Computed values

Task: estimate the RPBE on rescaled r2SCAN geometries result for the B-N pair (interstitial B and interstitial N) in Al in No. 225 (108-site supercell, B–N distance 1.52 Å, 3 shared host neighbors, B coordinated by 6 Al and N by 4 Al) (remark: not checked against measurements; takes r2SCAN's k-mesh correction, which is too large for this functional).
Answer: binding energy (positive for attraction) -0.441 eV

Q: What does PBEsol on rescaled r2SCAN geometries give for the Al-F pair (Al on Cu's site and F on Cu's site) in Cu in No. 225 (108-site supercell, pair separation 1.80 Å, lattice-site separation 2.53 Å, 4 common host neighbors) (remark: the same calculation in r2SCAN missed its lab check on indium's pairs in Cu and Ag)?
A: The binding energy (positive for attraction) is 0.445 eV.

Task: estimate the r2SCAN+rVV10 result for single Al atom on unsupported 1H-phase MoS2 monolayer with a Mo vacancy and three of the S atoms bonded to it also missing, cut from the upper face (remark: this method missed its lab check).
Answer: maximum binding energy over all sites, relative to the free atom (positive = bound) 4.72 eV, formation energy at the most stable site, referenced to bulk Al -0.99 eV and most favorable site energy, adatom on the perfect sheet as reference -3.15 eV

Task: estimate the r2SCAN+rVV10 result for one In atom on free-standing monolayer 1H-MoS2 with two S vacancies, one in each face and as close as they can be (remark: this method missed its lab check).
Answer: maximum binding energy over all sites, relative to the free atom (positive = bound) 2.56 eV, transition-state energy for penetration relative to the free atom 1.69 eV, formation energy at the most stable site, referenced to bulk In 0.08 eV, transition-state energy of through-layer migration, bulk indium as reference 4.33 eV, most favorable site energy, adatom on the perfect sheet as reference -1.16 eV and transition-state energy of through-layer migration, adatom on the pristine layer as reference 3.09 eV

Q: What does RPBE on r2SCAN+rVV10 geometries give for single Ti atom on freestanding 1H-WS2 monolayer with an S divacancy formed by removing the top and bottom S atoms of one column (remark: the same calculation in r2SCAN+rVV10 missed its lab check)?
A: The maximum binding energy over all sites, relative to the free atom (positive = bound) is 4.03 eV, the transition-state energy for penetration relative to the free atom is 0.62 eV, the most favorable site energy, adatom on the perfect sheet as reference is -2.48 eV and the transition-state energy of through-layer migration, adatom on the pristine layer as reference is 2.16 eV.

Q: What does r2SCAN+rVV10 give for one Ni atom on suspended single-layer 1H-WSe2 with two adjacent Se2 double vacancies, each an empty column (remark: this method missed its lab check)?
A: The maximum binding energy over all sites, relative to the free atom (positive = bound) is 4.37 eV, the transition-state energy for penetration relative to the free atom is -3.33 eV, the formation energy at the most stable site, referenced to bulk Ni is 0.48 eV, the transition-state energy of through-layer migration, bulk nickel as reference is 1.52 eV, the most favorable site energy, adatom on the perfect sheet as reference is -1.78 eV and the transition-state energy of through-layer migration, adatom on the pristine layer as reference is -0.74 eV.

Q: What does RPBE on r2SCAN+rVV10 geometries give for Sr single atom on free-standing 1L h-BN with a four-atom vacancy cluster (one N plus three neighbours) whose 6 rim atoms are substituted by O (remark: the same calculation in r2SCAN+rVV10 missed its lab check)?
A: The maximum binding energy over all sites, relative to the free atom (positive = bound) is 0.14 eV and the most favorable site energy, adatom on the perfect sheet as reference is -0.27 eV.

Task: estimate the HSE06+rVV10 on r2SCAN+rVV10 geometries result for one Li atom on free-standing pristine monolayer 1H-MoTe2 (remark: the same calculation in r2SCAN+rVV10 missed its lab check).
Answer: maximum binding energy over all sites, relative to the free atom (positive = bound) 1.60 eV and transition-state energy for penetration relative to the free atom -0.26 eV

Task: estimate the HSE06+rVV10 on r2SCAN+rVV10 geometries result for one Sb atom on unsupported monolayer h-BN with a di-vacancy defect (remark: the same calculation in r2SCAN+rVV10 missed its lab check).
Answer: maximum binding energy over all sites, relative to the free atom (positive = bound) 6.07 eV, transition-state energy for penetration relative to the free atom -4.70 eV, most favorable site energy, adatom on the perfect sheet as reference -5.89 eV and transition-state energy of through-layer migration, adatom on the pristine layer as reference -4.52 eV

Task: estimate the HSE06+rVV10 on r2SCAN+rVV10 geometries result for one Au atom on free-standing monolayer 1T-SnS2 with one S vacancy in the upper face (remark: the same calculation in r2SCAN+rVV10 missed its lab check).
Answer: maximum binding energy over all sites, relative to the free atom (positive = bound) 2.86 eV, transition-state energy for penetration relative to the free atom -1.45 eV, most favorable site energy, adatom on the perfect sheet as reference -1.19 eV and transition-state energy of through-layer migration, adatom on the pristine layer as reference 0.22 eV

Task: estimate the HSE06+rVV10 on r2SCAN+rVV10 geometries result for single Fe atom on freestanding 1H-MoSe2 monolayer with an Se divacancy formed by removing the top and bottom Se atoms of one column (remark: the same calculation in r2SCAN+rVV10 missed its lab check).
Answer: maximum binding energy over all sites, relative to the free atom (positive = bound) 3.21 eV, transition-state energy for penetration relative to the free atom -1.42 eV, most favorable site energy, adatom on the perfect sheet as reference -2.47 eV and transition-state energy of through-layer migration, adatom on the pristine layer as reference -0.69 eV

Task: estimate the RPBE on r2SCAN+rVV10 geometries result for lone Li atom on a substrate-free pristine 1H-MoS2 single layer (remark: the same calculation in r2SCAN+rVV10 missed its lab check).
Answer: maximum binding energy over all sites, relative to the free atom (positive = bound) 1.41 eV and transition-state energy for penetration relative to the free atom 2.91 eV

Task: estimate the HSE06+rVV10 on r2SCAN+rVV10 geometries result for single Na atom on freestanding pristine monolayer 1T-PtS2 (remark: the same calculation in r2SCAN+rVV10 missed its lab check).
Answer: maximum binding energy over all sites, relative to the free atom (positive = bound) 1.75 eV and transition-state energy for penetration relative to the free atom 3.17 eV

Task: estimate the r2SCAN+rVV10 result for one Rh atom on unsupported monolayer h-BN with a di-vacancy defect (remark: this method missed its lab check).
Answer: maximum binding energy over all sites, relative to the free atom (positive = bound) 7.76 eV, transition-state energy for penetration relative to the free atom -7.05 eV, formation energy at the most stable site, referenced to bulk Rh -1.98 eV, transition-state energy of through-layer migration, bulk rhodium as reference -1.26 eV, most favorable site energy, adatom on the perfect sheet as reference -6.76 eV and transition-state energy of through-layer migration, adatom on the pristine layer as reference -6.05 eV

Q: What does rev-vdW-DF2 on r2SCAN+rVV10 geometries give for one Au atom on free-standing monolayer 1T-ZrS2 with two S vacancies, one in each face and as close as they can be (remark: the same calculation in r2SCAN+rVV10 missed its lab check; the empty opening is metastable)?
A: The maximum binding energy over all sites, relative to the free atom (positive = bound) is 4.14 eV, the transition-state energy for penetration relative to the free atom is -2.90 eV, the most favorable site energy, adatom on the perfect sheet as reference is -2.60 eV and the transition-state energy of through-layer migration, adatom on the pristine layer as reference is -1.36 eV.

Q: What does RPBE on r2SCAN+rVV10 geometries give for one Cs atom on free-standing monolayer 1H-MoS2 with one S vacancy in the upper face (remark: the same calculation in r2SCAN+rVV10 missed its lab check)?
A: The maximum binding energy over all sites, relative to the free atom (positive = bound) is 2.37 eV, the transition-state energy for penetration relative to the free atom is 9.70 eV, the most favorable site energy, adatom on the perfect sheet as reference is -0.99 eV and the transition-state energy of through-layer migration, adatom on the pristine layer as reference is 11.08 eV.

Task: estimate the RPBE on r2SCAN+rVV10 geometries result for one Pt atom on suspended single-layer 1H-MoS2 with two adjacent S2 double vacancies, each an empty column (remark: the same calculation in r2SCAN+rVV10 missed its lab check).
Answer: maximum binding energy over all sites, relative to the free atom (positive = bound) 4.46 eV, transition-state energy for penetration relative to the free atom -2.59 eV, most favorable site energy, adatom on the perfect sheet as reference -2.32 eV and transition-state energy of through-layer migration, adatom on the pristine layer as reference -0.45 eV

Task: estimate the rev-vdW-DF2 on r2SCAN+rVV10 geometries result for K single atom + V_S(top) + V_S(bottom), nearest pair, in free-standing 1T-TiS2 monolayer (remark: the same calculation in r2SCAN+rVV10 missed its lab check; the empty opening is metastable; a site away from the opening is lower).
Answer: maximum binding energy over all sites, relative to the free atom (positive = bound) 2.80 eV and most favorable site energy, adatom on the perfect sheet as reference 0.41 eV

Task: estimate the HSE06+rVV10 on r2SCAN+rVV10 geometries result for an isolated Sc atom on unsupported graphene with a 21.8° tilt GB made up of five- and seven-membered rings (remark: the same calculation in r2SCAN+rVV10 missed its lab check).
Answer: maximum binding energy over all sites, relative to the free atom (positive = bound) 2.34 eV, transition-state energy for penetration relative to the free atom 3.87 eV, most favorable site energy, adatom on the perfect sheet as reference -1.14 eV and transition-state energy of through-layer migration, adatom on the pristine layer as reference 5.07 eV

Q: What does r2SCAN+rVV10 give for one In atom on free-standing pristine hexagonal bilayer SiO2 (remark: this method missed its lab check)?
A: The maximum binding energy over all sites, relative to the free atom (positive = bound) is 0.23 eV, the transition-state energy for penetration relative to the free atom is 1.06 eV, the formation energy at the most stable site, referenced to bulk In is 2.41 eV and the transition-state energy of through-layer migration, bulk indium as reference is 3.70 eV.

Q: What does rev-vdW-DF2 on r2SCAN+rVV10 geometries give for one Rh atom on suspended single-layer 1H-WS2 with two adjacent S2 double vacancies, each an empty column (remark: the same calculation in r2SCAN+rVV10 missed its lab check)?
A: The maximum binding energy over all sites, relative to the free atom (positive = bound) is 5.13 eV, the transition-state energy for penetration relative to the free atom is -3.07 eV, the most favorable site energy, adatom on the perfect sheet as reference is -2.14 eV and the transition-state energy of through-layer migration, adatom on the pristine layer as reference is -0.08 eV.

Task: estimate the HSE06+rVV10 on r2SCAN+rVV10 geometries result for single Y atom on freestanding pristine monolayer 1T-PtS2 (remark: the same calculation in r2SCAN+rVV10 missed its lab check).
Answer: maximum binding energy over all sites, relative to the free atom (positive = bound) 6.25 eV and transition-state energy for penetration relative to the free atom -3.15 eV

Task: estimate the HSE06+rVV10 on r2SCAN+rVV10 geometries result for one Pb atom on free-standing monolayer h-BN with a single B vacancy whose 3 rim atoms are replaced by O (remark: the same calculation in r2SCAN+rVV10 missed its lab check).
Answer: maximum binding energy over all sites, relative to the free atom (positive = bound) 0.58 eV, transition-state energy for penetration relative to the free atom 5.58 eV, most favorable site energy, adatom on the perfect sheet as reference -0.07 eV and transition-state energy of through-layer migration, adatom on the pristine layer as reference 6.09 eV

Q: What does HSE06+rVV10 on r2SCAN+rVV10 geometries give for one Cr atom on free-standing monolayer 1H-MoS2 with a 21.8° tilt boundary of pentagons and heptagons, with Mo-Mo bonds (remark: the same calculation in r2SCAN+rVV10 missed its lab check)?
A: The maximum binding energy over all sites, relative to the free atom (positive = bound) is 3.40 eV, the transition-state energy for penetration relative to the free atom is -2.35 eV, the most favorable site energy, adatom on the perfect sheet as reference is -2.19 eV and the transition-state energy of through-layer migration, adatom on the pristine layer as reference is -1.13 eV.

Q: What does r2SCAN+rVV10 give for one Ir atom on free-standing graphene with a four-atom vacancy (one C plus its three nearest neighbours removed) whose 6 rim atoms each carry one H (remark: this method missed its lab check; a lower state that displaces an atom of the sheet isn't counted)?
A: The maximum binding energy over all sites, relative to the free atom (positive = bound) is 3.05 eV, the formation energy at the most stable site, referenced to bulk Ir is 4.53 eV and the most favorable site energy, adatom on the perfect sheet as reference is -1.86 eV.

Task: estimate the rev-vdW-DF2 on r2SCAN+rVV10 geometries result for an isolated Ca atom on unsupported graphene with a tetravacancy centred on one C site, its three neighbours also missing (remark: the same calculation in r2SCAN+rVV10 missed its lab check).
Answer: maximum binding energy over all sites, relative to the free atom (positive = bound) 3.71 eV, transition-state energy for penetration relative to the free atom -2.89 eV, most favorable site energy, adatom on the perfect sheet as reference -2.80 eV and transition-state energy of through-layer migration, adatom on the pristine layer as reference -1.98 eV

Task: estimate the PBEsol on rescaled r2SCAN geometries result for the Ga-In pair (Ga on Ag's site and In on Ag's site) in Ag in Fm-3m (108-site supercell, 3.06 Å apart, on lattice sites 2.90 Å apart, sharing 4 host neighbours) (remark: the same calculation in r2SCAN missed its lab check on indium's pairs in Cu and Ag).
Answer: binding energy (positive for attraction) -0.101 eV

Task: estimate the RPBE on r2SCAN+rVV10 geometries result for single Fe atom on freestanding 1H-WSe2 monolayer with an Se divacancy formed by removing the top and bottom Se atoms of one column (remark: the same calculation in r2SCAN+rVV10 missed its lab check).
Answer: maximum binding energy over all sites, relative to the free atom (positive = bound) 2.79 eV, transition-state energy for penetration relative to the free atom -0.96 eV, most favorable site energy, adatom on the perfect sheet as reference -1.97 eV and transition-state energy of through-layer migration, adatom on the pristine layer as reference -0.13 eV

Q: What does rev-vdW-DF2 on r2SCAN+rVV10 geometries give for one Nb atom on free-standing graphene with a six-atom hole (one ring) whose 6 rim atoms each carry one H (remark: the same calculation in r2SCAN+rVV10 missed its lab check; a lower state that displaces an atom of the sheet isn't counted)?
A: The maximum binding energy over all sites, relative to the free atom (positive = bound) is 2.32 eV and the most favorable site energy, adatom on the perfect sheet as reference is -0.85 eV.

Task: estimate the RPBE on r2SCAN+rVV10 geometries result for one Sr atom on free-standing graphene with a four-atom hole (one C and its three neighbours) whose 6 rim atoms each carry one H (remark: the same calculation in r2SCAN+rVV10 missed its lab check).
Answer: maximum binding energy over all sites, relative to the free atom (positive = bound) 1.65 eV, transition-state energy for penetration relative to the free atom -0.67 eV, most favorable site energy, adatom on the perfect sheet as reference -1.29 eV and transition-state energy of through-layer migration, adatom on the pristine layer as reference -0.31 eV

Q: What does HSE06+rVV10 on r2SCAN+rVV10 geometries give for Fe single atom on free-standing 1L h-BN with a four-atom vacancy cluster (one N plus three neighbours) whose 6 rim atoms are substituted by O (remark: the same calculation in r2SCAN+rVV10 missed its lab check)?
A: The maximum binding energy over all sites, relative to the free atom (positive = bound) is 0.12 eV, the transition-state energy for penetration relative to the free atom is 0.46 eV, the most favorable site energy, adatom on the perfect sheet as reference is -0.13 eV and the transition-state energy of through-layer migration, adatom on the pristine layer as reference is 0.45 eV.

Q: What does rev-vdW-DF2 on r2SCAN+rVV10 geometries give for Mo/1T-HfSe2 monolayer with one upper-face Se monovacancy (one Mo atom, no substrate) (remark: the same calculation in r2SCAN+rVV10 missed its lab check)?
A: The maximum binding energy over all sites, relative to the free atom (positive = bound) is 4.03 eV, the transition-state energy for penetration relative to the free atom is -2.53 eV, the most favorable site energy, adatom on the perfect sheet as reference is -0.14 eV and the transition-state energy of through-layer migration, adatom on the pristine layer as reference is 1.36 eV.